Calculated properties

| crystal | symmetry | system | method | RPBE-calculated sulfur adsorption energy ΔE_S* [eV] |
|---|---|---|---|---|
| rhombohedral Rh<sub>2</sub>Pd<sub>3</sub>(0001) slab | R-3m | slab: large | RPBE | -1.142 |
| orthorhombic DyNiGe<sub>2</sub>(001) slab | Cmcm | slab: large | RPBE | -1.43 |
| B2 ScAg(100) slab | - | slab: large | RPBE | -3.71 |
| rhombohedral Ta<sub>2</sub>Mn<sub>3</sub>Ir(01-15) slab | R-3m | slab: large | RPBE | -2.65 |